Task: estimate the rev-vdW-DF2 result for an ordered monolayer of the thiol C6H6S (R-SH → RS* + H*, R = phenyl, H* on a surface anion) on bare tetragonal SrTiO3(001), TiO2-ended (2.2 molecules per nm², 2 per cell) (remark: this kind of calculation missed its lab check).
Answer: adlayer thickness from the outermost atom of the uncoated surface to that of the adsorbates, disregarding hydrogen 3.4 Å

Task: estimate the rev-vdW-DF2 result for an ordered monolayer of the carboxylic acid C12H24O2 (R-COOH → RCOO* + H*, R = undecyl, H* on a surface anion) on bare rutile SnO2(110) (2.33 molecules per nm², 1 per cell) (remark: this kind of calculation missed its lab check; sensitive to the slab's thickness).
Answer: adlayer thickness from the outermost atom of the uncoated surface to that of the adsorbates, disregarding hydrogen 7.4 Å

Task: estimate the rev-vdW-DF2 result for an ordered monolayer of the amine C10H6F17N (R-NH2 → RNH2*, R = 1H,1H,2H,2H-perfluorodecyl) on bare Ru(0001) surface (3.17 molecules per nm², 2 per cell) (remark: this kind of calculation missed its lab check).
Answer: adlayer thickness from the outermost atom of the uncoated surface to that of the adsorbates, disregarding hydrogen 13.7 Å

Task: estimate the rev-vdW-DF2 result for an ordered monolayer of the thiol C12H10S (R-SH → RS* + H*, R = biphenyl-4-yl, H* on a surface anion) on bare GaN(10-10) (2.43 molecules per nm², 2 per cell) (remark: this kind of calculation missed its lab check).
Answer: adlayer thickness from the outermost atom of the uncoated surface to that of the adsorbates, disregarding hydrogen 6.5 Å

Q: What does rev-vdW-DF2 give for an ordered monolayer of the carboxylic acid C7HF5O2 (R-COOH → RCOO* + ½ H2, R = pentafluorophenyl) on bare Ta(110) surface (3.26 molecules per nm², 2 per cell) (remark: this kind of calculation missed its lab check; a carboxylate has bent over, and binds through its carbon too)?
A: The adlayer thickness from the outermost atom of the uncoated surface to that of the adsorbates, disregarding hydrogen is 6.9 Å.

Task: estimate the rev-vdW-DF2 result for an ordered monolayer of the carboxylic acid C7HF5O2 (R-COOH → RCOO* + H*, R = pentafluorophenyl, H* on a surface anion) on bare monoclinic HfO2(001) (1.9 molecules per nm², 1 per cell) (remark: this kind of calculation missed its lab check; the reference surface relaxed to a lower form).
Answer: adlayer thickness from the outermost atom of the uncoated surface to that of the adsorbates, disregarding hydrogen 5.0 Å

Task: estimate the rev-vdW-DF2 result for an ordered monolayer of the thiol C6H5F9S (R-SH → RS* + ½ H2, R = 1H,1H,2H,2H-perfluorohexyl) on bare Al(111) surface (3.63 molecules per nm², 1 per cell) (remark: this kind of calculation missed its lab check).
Answer: adlayer thickness from the outermost atom of the uncoated surface to that of the adsorbates, disregarding hydrogen 9.4 Å

Q: What does rev-vdW-DF2 give for an ordered monolayer of the alkyne C12H5F17 (R-C≡CH → RCC* + ½ H2, R = 1H,1H,2H,2H-perfluorodecyl) on bare Ag(111) (2.32 molecules per nm², 1 per cell) (remark: this kind of calculation missed its lab check)?
A: The adlayer thickness from the outermost atom of the uncoated surface to that of the adsorbates, disregarding hydrogen is 10.7 Å.